DFT results

Lu3AlO6 (space group R-3), interstitial Mg atom by the study of a defect (r²SCAN, against HSE06's band edges) => formation energy of the defect with the Fermi level at mid-gap, under growth conditions that favour it 0.49 eV, interstitial E_f at E_F = E_g/2 (elemental chemical potential) 0.07 eV
HgCdTe2 (space group P-4m2), interstitial H atom by the study of a defect (r²SCAN+rVV10, against HSE06's band edges) => formation energy of the defect with the Fermi level at mid-gap, under growth conditions that favour it 1.43 eV
CuGa3As2Te2 (space group P-4m2), interstitial Li by the study of a defect (r²SCAN+rVV10, against HSE06's band edges) => formation energy of the defect with the Fermi level at mid-gap, under growth conditions that favour it 0.89 eV, interstitial E_f at E_F = E_g/2 (elemental chemical potential) -0.69 eV
Cd5OS4 (space group I-4m2), substitutional Li on the Cd site by the study of a defect (r²SCAN, against HSE06's band edges, with one trapped carrier's self-interaction removed) => formation energy of the defect with the Fermi level at mid-gap, under growth conditions that favour it 1.50 eV, formation energy of the defect on its preferred site (Fermi level at midgap, most favourable chemical potentials) 1.50 eV